Simulation summary

[DFT (LDA)] perovskite phase of SrTiO3, (110) film clamped to the lattice of BaSnO3, space group Cc, pseudocubic axes a ≤ b (remark: not checked against measurements; omits the quantum motion that keeps real SrTiO3 non-polar): mean polar displacement Δ_Ti along a = 0.113 Å, b component of the average Ti polar displacement = 0.113 Å, mean Ti polar displacement along the c axis = 0.190 Å